Calculated properties

Compound, Symmetry, Theory, HSE06 energy gap variation ΔEg upon 1% in-plane stretching [meV]
LiAlC, #216, "HSE06, on r2SCAN+rVV10's cells", -94
Tl6SBr4, #128, "HSE06, on r2SCAN+rVV10's cells", 56
BaSrS2, #129, "HSE06, on r2SCAN+rVV10's cells", 34
Mg3N2, P-3m1, "HSE06, on r2SCAN+rVV10's cells", -122